{"compound": "an isolated pair of neutral Ti and Cs atoms", "system": "lowest electronic state found, positive if the Cs end is positive", "method": "scalar-relativistic r2SCAN", "electric dipole moment μ(r = 1.3 Å) [D]": -0.22, "electric dipole moment μ(r = 1.4 Å) [D]": -0.38, "electric dipole moment μ(r = 1.5 Å) [D]": -0.18, "electric dipole moment μ(r = 1.6 Å) [D]": 0.39, "electric dipole moment μ(r = 1.8 Å) [D]": 1.41, "electric dipole moment μ(r = 2 Å) [D]": 3.05}
{"compound": "He–Rh pair (neutral atoms, isolated)", "system": "lowest state found, a positive value means Rh is the positive end of the dipole", "method": "scalar-relativistic r2SCAN", "electric dipole moment μ(r = 2.2 Å) [D]": -1.21, "electric dipole moment μ(r = 2.4 Å) [D]": -0.91, "electric dipole moment μ(r = 2.6 Å) [D]": -0.66, "electric dipole moment μ(r = 2.8 Å) [D]": -0.47}
{"compound": "gaseous MoH(OSiH(OSiH3)2)Cp2", "method": "ωB97X-D3(BJ)", "molecular dipole moment [D]": 4.79}
{"compound": "Fe–Re pair (neutral atoms, isolated)", "system": "lowest state found, a positive value means Re is the positive end of the dipole", "method": "scalar-relativistic r2SCAN", "electric dipole moment μ(r = 0.7 Å) [D]": -0.05, "electric dipole moment μ(r = 0.8 Å) [D]": -0.01, "electric dipole moment μ(r = 0.9 Å) [D]": 0.07, "electric dipole moment μ(r = 1 Å) [D]": -0.28, "electric dipole moment μ(r = 1.1 Å) [D]": 0.06, "electric dipole moment μ(r = 1.2 Å) [D]": 0.07}
{"compound": "Al–Mn pair (neutral atoms, isolated)", "system": "lowest state found, a positive value means Mn is the positive end of the dipole", "method": "scalar-relativistic r2SCAN", "electric dipole moment μ(r = 0.45 Å) [D]": 4.15, "electric dipole moment μ(r = 0.5 Å) [D]": 3.26, "electric dipole moment μ(r = 0.6 Å) [D]": 1.91, "electric dipole moment μ(r = 0.7 Å) [D]": 0.50, "electric dipole moment μ(r = 0.8 Å) [D]": -0.71, "electric dipole moment μ(r = 0.9 Å) [D]": 1.91}
{"compound": "gaseous Zr(NMe2)4(C2H4)", "method": "PBE0-D3(BJ)", "dipole moment μ [D]": 0.21, "highest occupied molecular orbital (HOMO) energy [eV]": -5.71, "computed ε_LUMO − ε_HOMO [eV]": 5.43, "ZPE [kJ/mol]": 989.1, "S° at T = 298 K [J/(mol K)]": 719, "strongest infrared absorption peak, harmonic wavenumber [cm^-1]": 2958}
{"compound": "gaseous ZrCl", "method": "PBE0-D3(BJ)", "remark": "spin-orbit coupling is treated only roughly; a ground state's spin is unsure", "dipole moment μ [D]": 3.74, "highest occupied molecular orbital (HOMO) energy [eV]": -4.86, "computed ε_LUMO − ε_HOMO [eV]": 2.96, "ZPE [kJ/mol]": 2.2, "S° at T = 298 K [J/(mol K)]": 254, "strongest infrared absorption peak, harmonic wavenumber [cm^-1]": 370}
{"compound": "gaseous Mo(MeCp)(CO)2(NO)", "system": "name: dicarbonyl(methylcyclopentadienyl)(nitrosyl)molybdenum", "method": "ωB97M-V without VV10//ωB97X-D3(BJ)", "molecular dipole moment [D]": 3.96}
{"compound": "gaseous AsOF2", "system": "name: difluorooxoarsenic", "method": "ωB97M-V without VV10//ωB97X-D3(BJ)", "molecular dipole moment [D]": 2.07}
{"compound": "Sc–Mn pair (neutral atoms, isolated)", "system": "lowest state found, a positive value means Mn is the positive end of the dipole", "method": "scalar-relativistic r2SCAN", "electric dipole moment μ(r = 1.1 Å) [D]": 0.46, "electric dipole moment μ(r = 1.2 Å) [D]": -0.09, "electric dipole moment μ(r = 1.3 Å) [D]": -3.35, "electric dipole moment μ(r = 1.4 Å) [D]": -3.20, "electric dipole moment μ(r = 1.5 Å) [D]": -3.06, "electric dipole moment μ(r = 1.6 Å) [D]": -3.04}
{"compound": "an isolated pair of neutral P and Ar atoms", "system": "lowest electronic state found, positive if the Ar end is positive", "method": "scalar-relativistic r2SCAN", "electric dipole moment μ(r = 2.8 Å) [D]": 0.66, "electric dipole moment μ(r = 3 Å) [D]": 0.42, "electric dipole moment μ(r = 3.25 Å) [D]": 0.23, "electric dipole moment μ(r = 3.5 Å) [D]": 0.12}
{"compound": "C–Ba pair (neutral atoms, isolated)", "system": "lowest state found, a positive value means Ba is the positive end of the dipole", "method": "scalar-relativistic r2SCAN", "electric dipole moment μ(r = 1 Å) [D]": 3.27, "electric dipole moment μ(r = 1.1 Å) [D]": 4.41, "electric dipole moment μ(r = 1.2 Å) [D]": 5.27, "electric dipole moment μ(r = 1.3 Å) [D]": 5.75, "electric dipole moment μ(r = 1.4 Å) [D]": 5.90, "electric dipole moment μ(r = 1.5 Å) [D]": 6.00}
{"compound": "F–Tl pair (neutral atoms, isolated)", "system": "lowest state found, a positive value means Tl is the positive end of the dipole", "method": "scalar-relativistic r2SCAN", "electric dipole moment μ(r = 0.6 Å) [D]": -1.56, "electric dipole moment μ(r = 0.7 Å) [D]": -1.53, "electric dipole moment μ(r = 0.8 Å) [D]": -1.37, "electric dipole moment μ(r = 0.9 Å) [D]": -1.18, "electric dipole moment μ(r = 1 Å) [D]": -1.09, "electric dipole moment μ(r = 1.1 Å) [D]": -3.46}
{"compound": "gaseous In2(C7H10F6NO2)2(Me)4 (C7H10F6NO2 has SMILES COCCNCC([O-])(C(F)(F)F)C(F)(F)F)", "system": "from the crystal with space group P21/c, 2 formula units per primitive cell", "method": "rev-vdW-DF2", "molecular dipole moment [D]": 0.00, "lowest harmonic vibrational wavenumber [cm^-1]": 5, "mean distance between bonded indium and oxygen atoms [Å]": 2.323, "mean distance between bonded indium and carbon atoms [Å]": 2.162, "mean distance between bonded indium and nitrogen atoms [Å]": 2.535}
{"compound": "Y–Tc pair (neutral atoms, isolated)", "system": "lowest state found, a positive value means Tc is the positive end of the dipole", "method": "scalar-relativistic r2SCAN", "electric dipole moment μ(r = 0.7 Å) [D]": 0.54, "electric dipole moment μ(r = 0.8 Å) [D]": -0.21, "electric dipole moment μ(r = 0.9 Å) [D]": -0.34, "electric dipole moment μ(r = 1 Å) [D]": 0.25, "electric dipole moment μ(r = 1.1 Å) [D]": 0.47, "electric dipole moment μ(r = 1.2 Å) [D]": 0.28}
{"compound": "gaseous W(PH3)", "system": "name: (phosphine)tungsten", "method": "ωB97M-V without VV10//ωB97X-D3(BJ)", "remark": "a ground state's spin is unsure", "molecular dipole moment [D]": 3.26}
{"compound": "gaseous MoBr(CO)2", "system": "name: bromodicarbonylmolybdenum", "method": "ωB97M-V without VV10//ωB97X-D3(BJ)", "remark": "a ground state's spin is unsure", "molecular dipole moment [D]": 1.86}
{"compound": "gaseous Fe(CO)4(SMe2)", "system": "name: tetracarbonyl(dimethyl sulfide)iron", "method": "ωB97M-V without VV10//ωB97X-D3(BJ)", "molecular dipole moment [D]": 4.51}
{"compound": "gaseous Zn(NHMe)", "system": "name: (methylamido)zinc", "method": "ωB97M-V without VV10//ωB97X-D3(BJ)", "molecular dipole moment [D]": 0.65}
{"compound": "gaseous PbOF2", "system": "name: difluorooxolead", "method": "ωB97M-V without VV10//ωB97X-D3(BJ)", "molecular dipole moment [D]": 0.21}
{"compound": "an isolated pair of neutral Cu and Kr atoms", "system": "lowest electronic state found, positive if the Kr end is positive", "method": "scalar-relativistic r2SCAN", "electric dipole moment μ(r = 0.6 Å) [D]": 1.45, "electric dipole moment μ(r = 0.7 Å) [D]": 0.77, "electric dipole moment μ(r = 0.8 Å) [D]": 0.96, "electric dipole moment μ(r = 0.9 Å) [D]": 1.77, "electric dipole moment μ(r = 1 Å) [D]": 2.06, "electric dipole moment μ(r = 1.1 Å) [D]": 2.19}
{"compound": "gaseous NbCl5(OH2)", "system": "name: aquapentachloroniobium", "method": "ωB97M-V without VV10//ωB97X-D3(BJ)", "molecular dipole moment [D]": 2.82}
{"compound": "gaseous CFClBrI", "system": "name: bromochlorofluoroiodomethane", "method": "ωB97M-V without VV10//ωB97X-D3(BJ)", "molecular dipole moment [D]": 0.74}
{"compound": "gaseous Hf(OiPr)3", "system": "name: triisopropoxohafnium", "method": "ωB97M-V without VV10//ωB97X-D3(BJ)", "molecular dipole moment [D]": 0.31}
{"compound": "gaseous In(C5H15N2Si)3 (C5H15N2Si has SMILES CN(C)[N-][Si](C)(C)C)", "system": "from the crystal with space group P-1, 4 formula units per primitive cell", "method": "rev-vdW-DF2", "molecular dipole moment [D]": 2.24, "mean distance between bonded indium and nitrogen atoms [Å]": 2.134}
{"compound": "gaseous Cr2F4O4, the dimer of CrO2F2", "system": "from the crystal with space group P21/c, 4 formula units per primitive cell", "method": "rev-vdW-DF2", "remark": "the crystal's bond lengths may be wrong, to judge by measurements", "molecular dipole moment [D]": 0.00, "lowest harmonic vibrational wavenumber [cm^-1]": 32}
{"compound": "Fe–I pair (neutral atoms, isolated)", "system": "lowest state found, a positive value means I is the positive end of the dipole", "method": "scalar-relativistic r2SCAN", "electric dipole moment μ(r = 0.3 Å) [D]": 0.33, "electric dipole moment μ(r = 0.35 Å) [D]": 0.80, "electric dipole moment μ(r = 0.4 Å) [D]": 1.02, "electric dipole moment μ(r = 0.45 Å) [D]": -1.73, "electric dipole moment μ(r = 0.5 Å) [D]": -0.37, "electric dipole moment μ(r = 0.6 Å) [D]": -0.69}
{"compound": "gaseous Pd(PF3)3", "method": "PBE0-D3(BJ)", "dipole moment μ [D]": 0.00, "highest occupied molecular orbital (HOMO) energy [eV]": -7.87, "computed ε_LUMO − ε_HOMO [eV]": 5.34, "ZPE [kJ/mol]": 79.6, "S° at T = 298 K [J/(mol K)]": 583, "strongest infrared absorption peak, harmonic wavenumber [cm^-1]": 887}
{"compound": "Te–I pair (neutral atoms, isolated)", "system": "lowest state found, a positive value means I is the positive end of the dipole", "method": "scalar-relativistic r2SCAN", "electric dipole moment μ(r = 2.4 Å) [D]": 0.34}
{"compound": "B–Bi pair (neutral atoms, isolated)", "system": "lowest state found, a positive value means Bi is the positive end of the dipole", "method": "scalar-relativistic r2SCAN", "electric dipole moment μ(r = 1.8 Å) [D]": 1.13, "electric dipole moment μ(r = 2 Å) [D]": 1.14}
{"compound": "As–Ru pair (neutral atoms, isolated)", "system": "lowest state found, a positive value means Ru is the positive end of the dipole", "method": "scalar-relativistic r2SCAN", "electric dipole moment μ(r = 1.3 Å) [D]": -1.34, "electric dipole moment μ(r = 1.4 Å) [D]": -0.64, "electric dipole moment μ(r = 1.5 Å) [D]": -0.11, "electric dipole moment μ(r = 1.6 Å) [D]": 0.31, "electric dipole moment μ(r = 1.8 Å) [D]": 0.41, "electric dipole moment μ(r = 2 Å) [D]": 1.85}
{"compound": "an isolated pair of neutral Ca and I atoms", "system": "lowest electronic state found, positive if the I end is positive", "method": "scalar-relativistic r2SCAN", "electric dipole moment μ(r = 1.2 Å) [D]": -0.84, "electric dipole moment μ(r = 1.3 Å) [D]": -0.04, "electric dipole moment μ(r = 1.4 Å) [D]": -0.45, "electric dipole moment μ(r = 1.5 Å) [D]": -1.37, "electric dipole moment μ(r = 1.6 Å) [D]": -2.55, "electric dipole moment μ(r = 1.8 Å) [D]": -3.21}